Computed values

| Crystal | Space group | Theory | Excess of the least direct gap over the band gap by HSE06 with spin-orbit coupling [eV] | Narrowing of HSE06's band gap by spin-orbit coupling [eV] |
|---|---|---|---|---|
| Ge2TeSe | R3m | HSE06 with spin-orbit coupling | 0.50 | 0.04 |
| HgPtS2 | C2/m | HSE06 with spin-orbit coupling | 0.14 | 0.04 |
| HfZr2Cl6 | Cm | HSE06 with spin-orbit coupling | 0.38 | 0.05 |
| CaCd2P2 | P-3m1 | HSE06 with spin-orbit coupling | 0.00 | 0.02 |
| NiSiSe | Pca21 | HSE06 with spin-orbit coupling | 0.44 | 0.02 |
| PdGeS | P213 | HSE06 with spin-orbit coupling | 0.54 | 0.02 |
| PbLa2S4 | P2221 | HSE06 with spin-orbit coupling | 0.20 | 0.25 |
| rock-salt silver monochloride | - | HSE06 with spin-orbit coupling | 2.27 | 0.04 |
| GaPBr | P-3m1 | HSE06 with spin-orbit coupling | 0.00 | 0.09 |
| AgSb2Se3Cl | P21/m | HSE06 with spin-orbit coupling | 0.12 | 0.07 |
| Cu2ZnTiS4 | I-4 | HSE06 with spin-orbit coupling | 0.41 | 0.01 |
| Sr2AlSbO6 | Fm-3m | HSE06 with spin-orbit coupling | 0.00 | 0.00 |
| HgZnSiTe4 | I-4 | HSE06 with spin-orbit coupling | 0.04 | 0.29 |
| LiMoS2 | P-1 | HSE06 with spin-orbit coupling | 0.02 | 0.03 |
| Cs2NiI6 | I4/mmm | HSE06 with spin-orbit coupling | 0.34 | 0.18 |
| Cu3AsS4 | Pmn21 | HSE06 with spin-orbit coupling | 0.00 | 0.00 |